Within r²SCAN+U and HSE06, K2NiF4-type F4FeK2 is found to have a static dielectric constant of 8.

Rb2CuTaS4 [Fddd] was studied in r²SCAN and r²SCAN+rVV10, where its static dielectric constant equals 6.

Within r²SCAN and HSE06, BaCuF7In [C2/c, #15] is found to have a static dielectric constant of 9.

FeIrO6Sr [P312, #149] was studied in r²SCAN+U and PBEsol+U, where its static dielectric constant equals 26.

Within PBEsol+U, Sr3MgIrO6 [R-3c] is found to have a static dielectric constant of 15.

Within r²SCAN+U and HSE06, ClMn2O4P [Pna21, #33] is found to have a static dielectric constant of 8.

MnInTeO6 [Pc] was studied in r²SCAN+U and HSE06, where its static dielectric constant equals 13.

Within r²SCAN+U and HSE06, CoO12TiV4 [C2, #5] is found to have a static dielectric constant of 23.

Ba2H6NiO6 [P21/c, #14] was studied in r²SCAN+U and HSE06, where its static dielectric constant equals 12.

Within r²SCAN and r²SCAN+rVV10, Br3CdIn [Pnma, #62] is found to have a static dielectric constant of 24.

caesium hexafluoroarsenate [R-3, #148] was studied in r2SCAN meta-GGA, where its static dielectric constant equals 5.

Within r²SCAN and HSE06, Er2Cu(SO4)2(TeO3)2 [P-1] is found to have a static dielectric constant of 9.

BrO2U [Cmcm, #63] was studied in r²SCAN+rVV10 and HSE06, where its static dielectric constant equals 14.

Within r2SCAN meta-GGA, Hf3ZrO8 [P1] is found to have a static dielectric constant of 23.

Within r²SCAN and r²SCAN+rVV10, As4Ba3Ca3P2 [P-62m, #189] is found to have a static dielectric constant of 13.

Within r²SCAN and PBEsol+U, CoGaSe8V3 [R3m, #160] is found to have a static dielectric constant of 19.

thulium(III) phosphate [I41/amd, #141] was studied in r2SCAN meta-GGA, where its static dielectric constant equals 8.

Within r2SCAN meta-GGA, gold(III) phosphate [C2/c, #15] is found to have a static dielectric constant of 6.

skutterudite Co2Ge3S3 was studied in r2SCAN meta-GGA, where its static dielectric constant equals 22.

Ba3Hf2ZrO9 [P-3m1] was studied in r2SCAN meta-GGA, where its static dielectric constant equals 42.

Within r2SCAN meta-GGA, monoclinic yttrium oxytungstate is found to have a static dielectric constant of 20.

CuHgSI [Pna21] was studied in r²SCAN and r²SCAN+rVV10, where its static dielectric constant equals 13.

Within r2SCAN meta-GGA, As2BaF22Xe5 [Fmmm, #69] is found to have a static dielectric constant of 6.

Within r²SCAN+U and HSE06, Co3CrSe4 [P-43m, #215] is found to have a static dielectric constant of 13.

Within r2SCAN meta-GGA, Ba3H12Ir2 [P-3m1, #164] is found to have a static dielectric constant of 13.

Within r²SCAN and r²SCAN+rVV10, Au2S4SnSr [I222, #23] is found to have a static dielectric constant of 13.

Within r2SCAN meta-GGA, H4Mg2Ru [Cmcm, #63] is found to have a static dielectric constant of 13.

B13C2Li [Imma, #74] was studied in r2SCAN meta-GGA, where its static dielectric constant equals 13.

In experiments on Y3Al5O12 (Ia-3d), the static permittivity is 10.6 (garnet, single crystal, microwave frequency). YAG (yttrium aluminium garnet) [Ia-3d, #230] was studied in r2SCAN meta-GGA, where its static dielectric constant equals 11.

Within r2SCAN meta-GGA, AlCF5O3Sr2 [P21/c, #14] is found to have a static dielectric constant of 7.

C12H18 [P-1, #2] was studied in r²SCAN and r²SCAN+rVV10, where its static dielectric constant equals 3.

As measured, SbSI (phase not stated) has a static permittivity of 2200 (273 K). Within r²SCAN and r²SCAN+rVV10, paraelectric antimony sulphoiodide is found to have a static dielectric constant of 122.